Calculated properties

We ran ωB97M-V/SMD//B3LYP-D4 with no outer waters on the reaction of [TaO(OH)3(H2O)2] with C7H6O3 in water to give [Ta(C7H4O3)(OH)3(H2O)] and 2 H2O (ligand, in any protonation state: salicylate) (remark: not checked against measurements, and ωB97M-V/SMD's mean absolute error on binding constants is 9.3 log units) and found that its common logarithm of the reaction equilibrium constant at 25 °C is 8.4 and its standard reaction Gibbs energy at 25 °C is -47.9 kJ/mol.

We ran r2SCAN+rVV10//rev-vdW-DF2 on the reaction Rh(EtCp)(chd)(g) + 13 HCOOH(g) → Rh(s) + 26 CO(g) + 43/2 H2(g) (chd: 1,3-cyclohexadiene) (remark: this method missed its lab check, putting depositions too far uphill) and found that its ZPE-uncorrected reaction energy (electronic energies only) is 35.14 eV, its free energy change of the reaction at 200 °C, 1 bar of each gas is 7.26 eV, its free energy change of the reaction at 300 °C, 1 bar of each gas is 2.62 eV and its free energy change of the reaction at 400 °C, 1 bar of each gas is -2.06 eV.

We ran B2GP-PLYP-D3(BJ)//ωB97X-D3(BJ) on the gas-phase dissociative electron attachment e⁻ + Co(EtCp)(OH) → Co(EtCp) + OH⁻ (remark: not checked against measurements) and found that its thermochemical reaction threshold ΔE(0 K) is 2.20 eV.

When the recoil ejection of AlF from the surface of initially bare Al(100), then modified (added F: 3.1 per nm²) (kick along the outward normal to the group AlF as a whole, which has 3 Al-F bonds to the surface and whose Al lies 1.62 Å below the highest atom, 1.27 nm² cell at 0 K, one trajectory after a recoil of 8.665 eV, the departing fragment being the kicked atoms with any ligands that hung on them, less any that have broken away) is calculated with r2SCAN molecular dynamics, the fragment magnetic moment from atomic-sphere integration, t = 8.83 fs is 0.00 μB, the fragment magnetic moment from atomic-sphere integration, t = 20.6 fs is 0.00 μB, the fragment magnetic moment from atomic-sphere integration, t = 35.71 fs is 0.25 μB, the fragment magnetic moment from atomic-sphere integration, t = 182.38 fs is 0.00 μB, the fragment magnetic moment from atomic-sphere integration, t = 199.02 fs is 0.00 μB and the fragment magnetic moment from atomic-sphere integration, t = 335.87 fs is 0.00 μB.

We ran ωB97M-V/SMD//B3LYP-D4 with no outer waters on [Cu(C10H8N2)(H2O)4]²⁺ dissolved in water (octahedral, doublet, ligand bound by 2 ring N; ligand, in any protonation state: 2,2′-bipyridine) and found that its IAO partial charge of Cu is 1.40 e, its intrinsic atomic orbital charge on the 2,2′-bipyridine ligand is 0.32 e, its mean IAO charge of the aqua ligands is 0.07 e, its q_IAO(most positive H) is 0.438 e and its Cu atomic spin density is 0.74.

When the sublimation Al2(C8H18As)2(Et)4(s) → Al2(C8H18As)2(Et)4(g) (C8H18As has SMILES CC(C)(C)[As-]C(C)(C)C) (molecular solid, space group: P2/c, formula units per primitive cell: 2, packing: hypothetical, from the In analog) is calculated with r2SCAN+rVV10//rev-vdW-DF2 (remark: the same calculation in rev-vdW-DF2 missed its lab check on differences between like compounds), the static energy of sublimation ΔE_sub, phonons and molecular vibrations excluded is 159.0 kJ/mol and the sublimation enthalpy at 298 K, estimated as the static lattice energy magnitude minus 2RT is 154.0 kJ/mol.

We ran DD-r2SCAN on the (O_C–Sn_C) defect complex in cubic diamond (carbon) (most stable geometry for each charge state) and found that its charge-state +1 relaxation volume, Fermi level pinned to the valence band edge is 18.2 Å3, its ΔV_rel (q = +1, EF = EC) is 19.1 Å3, its min. slope of formation energy vs. (001) biaxial tensile strain across orientational variants of the defect, q = +1, EF = VBM is -1039 meV/%, its (dE_f/dε_∥)_max over orientations, (001) biaxial strain, tension positive, q = +1, EF = E_VBM is -777 meV/%, its strain sensitivity of the defect formation energy under [110] uniaxial tensile stress, signed minimum over orientations (q = +1, Fermi level at VBM) is -613 meV/% and its maximum strain derivative of the defect formation energy over orientations, uniaxial tension along [110], charge state +1, Fermi level at the VBM is -327 meV/%.

We ran LDA on r2SCAN+rVV10 geometries on a wurtzite Al0.67Sc0.33N(0001) capacitor with short-circuited Au(001) electrodes (thickness 8 cation planes, cation-ordered alloy (zigzag chains of the less abundant cation), fcc-Au strained in plane to the ferroelectric, atomically sharp interfaces, monodomain) (remark: not checked against measurements) and found that its E⊥ in the film (normal to the film plane, negative if opposing P) is -3.3 MV/cm.

When Sb on In's site in InAlP2 in P-4m2 is calculated with DD-RSH-CAM, the PL band width W(300 K) for electron capture by the +2 state is 0.31 eV.

We ran optB88-vdW//rev-vdW-DF2 on the reaction Ni(iPr-amd)* + H* → Ni* + HiPr-amd* on Al-terminated Ni2Al3(10-11) (HiPr-amd: N,N'-diisopropylacetamidine, iPr-amd: N,N'-diisopropylacetamidinate) (remark: the same calculation in rev-vdW-DF2 missed its lab check) and found that its barrier height from the separately adsorbed reactants is 1.83 eV.

When an ordered monolayer of the amine C12H27N (R-NH2 → RNH2*, R = dodecyl) on unmodified gold (111) (2-molecule cell, 5.49 molecules/nm²) is calculated with BEEF-vdW on rev-vdW-DF2 geometries (remark: not checked against measurements; without the herringbone reconstruction), the substrate workfunction (WF) before SAM deposition is 5.37 eV.

We ran DFT-HSE06 on an In vacancy close to the interface between Al2O3 and the cation-terminated (001) surface of In0.5Ga0.5As (6.4 Å into the In0.5Ga0.5As from interface 2, the lower cation-terminated (001) face of In0.5Ga0.5As against Al2O3, at a site bonded to 4 As) (remark: one site in one model; one charge is only metastable; the defect moves or rebonds away from this site; this method missed its lab check; includes rebonding) and found that its vertical charge transition level above the In0.5Ga0.5As VBM (charge +2 → +1) is 0.34 eV, its energy gained by relaxing the defect in charge state +1 from the geometry of charge state +2 is 0.63 eV and its configuration coordinate displacement ΔQ for the +2/+1 transition is 11.6 amu^½ Å.